First-principles data

borophosphosilicate glass with a 3:2:14 molar ratio of boron to phosphorus to silicon (model composition Si28B6P4O75), reaction P-O + H2 → P-H + H-O of one molecule with one P-O bond, single site chosen for a low-energy product: bond length 1.57 Å, P under attack bound to 4 O, departing O bound to 1 P and 1 Si with a bond angle of 163° by PBE0-D3(BJ) on r2SCAN+rVV10 geometries (remark: not checked against measurements; the glass is a bond-switching model) => encounter complex energy relative to the infinitely separated molecule and glass -0.11 eV
amorphous indium gallium zinc oxide with an atomic ratio of In:Ga:Zn = 1:1:2, O atom (bonded to 1 Ga and 2 Zn; 3.03 Å from the defect) at interstitial H (charge +1; as a hydroxyl; nearest metals Zn at 2.4 Å, Zn at 2.6 Å, Zn at 2.9 Å, In at 2.9 Å and In at 3.4 Å) by HSE06 on r2SCAN geometries (remark: such values missed their lab check; a learned potential made the glass) => electric quadrupole coupling constant C_Q of the O-17 nucleus 5.02 MHz
4H-silicon carbide, Cd_Si center, Si(h) site, total magnetization 1 μ_B (q = -1) and 0 μ_B (q = -2) by HISS (remark: this method missed its lab check) => charge-state transition level (-/2-) referenced to the VBM 1.67 eV, charge-state transition level (-/2-) under the CBM 2.01 eV
silicon dangling bond back-bonded to one silicon and two germanium atoms near the interface of HfO2/SiO2 on Si0.75Ge0.25(001) biaxially strained to match silicon, 0.6 Å into the Si0.75Ge0.25 from interface 4, the lower (001) face of Si0.75Ge0.25 against SiO2, total charge 0, reaction: Si-H → H in one of that atom's back bonds by r2SCAN (remark: one path at one site in one model; the same calculation in HSE06 missed its lab check) => ETS − EIS 1.48 eV, reverse energy barrier 0.21 eV, ΔE = E_final − E_initial 1.27 eV
hexagonal molybdenum phosphide in P-6m2, no. 187, slip by 1/3[11-20] on the (0001) plane by RPBE on r2SCAN geometries (remark: not checked against measurements) => unstable SFE with out-of-plane relaxation only 2266 mJ/m²
grain-boundary S in bcc Mo, S3 (112)[1-10] symmetric tilt boundary, Mo-site substitution, d = 1.4 Å from the GB plane, GB area per solute 0.73 nm² by r2SCAN (remark: this method missed its lab check) => solute segregation energy, referenced to a substitutional site in bulk Mo (negative values favour segregation) -0.66 eV
amorphous form of In2O3, O atom (of a hydroxyl; neighbours In at 2.24 Å (which has 6 O), In at 2.26 Å (6 O), In at 2.27 Å (6 O); H at 0.996 Å; 1.0 Å from the defect) at interstitial H (charge -1; as a hydroxyl; nearest metals In at 2.9 Å, In at 2.9 Å, In at 2.9 Å, In at 3.0 Å and In at 3.0 Å) by r2SCAN ΔSCF (remark: a learned potential made the glass; it may ionize in a larger cell; metals trap two of the electrons, and in HSE06 such forms are almost never as stable as charge +1; includes a lasting rearrangement of the glass; without the cell's charged background, about 0.2 eV higher per unit of positive charge) => oxygen 1s core-level binding energy minus its mean value in the film without defects 1.76 eV
densified a-SiO2, one Xe atom, one amorphous cell, at its Si7O7 ring bottleneck, nearest atom 1.89 Å from the center in the gas-free matrix, minimum penetrant–matrix distance Xe–O 2.73 Å by PBE0-D3(BJ) on r2SCAN+rVV10 geometries (remark: not checked against measurements; the glass is a bond-switching model) => activation energy of permeability (peak of the lowest-barrier path across the glass, gas-phase reference) 4.51 eV, Ea for diffusion (highest transition state on the easiest route through the glass vs. the most stable site) 3.84 eV
the hcp Ru(0001) / CsCl-type NiAl(110) junction, listed from the bottom up, matched at 11:6 surface cells, strained by up to 1.7%, close-packed rows parallel by r2SCAN (remark: this method missed its lab check; an idealized interface) => work of adhesion of NiAl on Ru 4.10 J m-2
H2O2 + GeH(OH)(SiH3)2 → H2O + GeH(OH)(SiH3)(OSiH3) (in water), solutes in molecular (undissociated) form, 1 M in pure water, implicit solvation only by PBE0-D3(BJ)/SMD//B3LYP-D4 (remark: checked against only a few measurements) => Gibbs free energy change for the reaction at 25 °C -425.2 kJ mol⁻¹
gaseous BHMe2, name: dimethylborane by ωB97X-D3(BJ) => Hirshfeld charge on B 0.18 e, charge from Hirshfeld population analysis on the lone H bound to the central B -0.06 e, net Hirshfeld charge of each methyl (CH3) ligand -0.06 e
gas-phase dissociative ionization e⁻ + SiCl3(Me-amd) → SiCl2(Me-amd) + Cl⁺ + 2 e⁻, Me-amd: N,N'-dimethylacetamidinato by r2SCAN-D4//ωB97X-D3(BJ) (remark: not checked against measurements) => thermochemical threshold at 0 K 17.49 eV
As in place of one Al atom 2.1 Å below the Al/Ru-terminated RuAl(110) surface by r2SCAN+rVV10 on rescaled rev-vdW-DF2 geometries (remark: the same calculation in rev-vdW-DF2 missed its lab check on pure metals; the slab may have a lower magnetic state) => E_form(As_Al) with respect to AsH3(g) − 3/2 H2(g) and solid Al 0.01 eV, E_seg (vs. equivalent site 4.2 Å deep, negative when this site is preferred) 0.07 eV
clean (110) surface of NiAl, O atom (in C3NiO3; bonded to C; O-C 1.14 Å) of reacted Ni(CO)4 (split into C3NiO3 (on Al and Ni) and CO (on Ni)), adsorbate coverage of 1.08 per nm² by PBEsol ΔSCF on r2SCAN+rVV10 geometries (remark: not checked against measurements; other products may be lower; a charge-transfer final state, so the main line may lie higher) => O 1s binding energy shift relative to O bonded to C in gas-phase Ni(CO)4 (work function of the adsorbate-free surface added) -2.61 eV
CHNCH* → HCN* + CH* on Al/Ir-terminated IrAl(110) by optB88-vdW//rev-vdW-DF2 (remark: the same calculation in rev-vdW-DF2 missed its lab check) => reaction barrier measured from the adsorbed reactant 1.48 eV
an O vacancy holding two H in amorphous In-Ga-Zn oxide (In:Ga:Zn = 5:1:6), mean over sites by HSE06 (relaxed in HSE06) + transition-state theory with r2SCAN prefactors (remark: a learned potential made the glass; not checked against measurements; a larger cell would probably lower r2SCAN's barrier at some sites) => log10 rate constant (s⁻¹) for the lowest-barrier conversion of two metal-bound H into one metal-bound H and a hydroxyl, q = 0, T = 100 °C -3.1, log10 rate constant (s⁻¹) for the lowest-barrier conversion of two metal-bound H into one metal-bound H and a hydroxyl, q = 0, T = 250 °C 1.6, log10 rate constant (s⁻¹) for the lowest-barrier conversion of two metal-bound H into one metal-bound H and a hydroxyl, q = 0, T = 400 °C 4.3
(NH2 + H)/AlN(10-10) at full coverage (one NH2 atop each surface Al, one H atop each surface N), band of the antisymmetric C-H stretch of CH3 bonded to C (6 modes per cell) at the reacting site after the step N-H* + Hf(NEtMe)4 → N-Hf(NEtMe)3* + HNEtMe, lateral cell size 0.9 nm² by r2SCAN+rVV10 (remark: the product may have lower forms) => average length of the bonds undergoing the stretching vibration 1.094 angstrom
CH3Cl* on Si-terminated NiSi2(111) by r2SCAN+rVV10//rev-vdW-DF2 (remark: the same calculation in rev-vdW-DF2 missed its lab check) => adsorption energy, with more negative values meaning stronger binding -0.26 eV, formation energy referenced to gas-phase CH4, HCl and H2 0.68 eV
ionizing collision of an electron with a free SiOCl molecule producing SiO + Cl⁺ + 2e by B2GP-PLYP-D3(BJ)//ωB97X-D3(BJ) (remark: not checked against measurements) => thermochemical threshold at 0 K 14.71 eV
bare Co(0001), surface Co atom (bonded to 9 Co, and to Cl of the adsorbate; level with the adsorbate-free surface's top heavy atom; one of 6 alike) beside reacted Si(nPr)Cl3 (split into C3H7ClSi (on Co) and 2 × Cl (on Co)), coverage 1.19 per nm² by RPBE ΔSCF on r2SCAN+rVV10 geometries (remark: its lab check passed, but had no case like this; its calibration, in a metal, may not carry over; other products may be lower; about the mean of a spin-split line) => Co 2p3/2 XPS peak position on a Fermi-referenced binding-energy scale calibrated with one measured line 778.08 eV
Langmuir–Hinshelwood reaction between MoNCl3* and H* giving MoNCl2* and HCl* on Mo/N-terminated beta-Mo2N(001) by optB88-vdW//rev-vdW-DF2 (remark: the same calculation in rev-vdW-DF2 missed its lab check; the program warned about an electronic state; only an estimate, as no saddle converged) => activation energy relative to the separately adsorbed reactants 2.20 eV
removal of one fluorine atom from an isolated GeH2F2 molecule to leave GeH2F by B2GP-PLYP-D3(BJ)//ωB97X-D3(BJ) (remark: not checked against measurements) => bond strength (BDE, 0 K) 5.53 eV
gas-phase electron-impact dissociative ionization e + HfF4(OH2) → HfF4⁺ + H2O + 2e by B2GP-PLYP-D3(BJ)//ωB97X-D3(BJ) (remark: not checked against measurements) => thermochemical threshold at 0 K 15.01 eV
(010)-oriented 180° domain boundary in polar orthorhombic Hf0.250Zr0.750O2, space group Pca2_1, continuous tetragonal order, polar layers lined up across the wall, single disorder realization, 216 sites by PBEsol on r2SCAN+rVV10 geometries (remark: not checked against measurements) => domain wall formation energy per unit area 319 mJ/m², mean barrier for the wall to move one step, held flat (with oxygen staying in its cation tetrahedron) 26 mJ/m²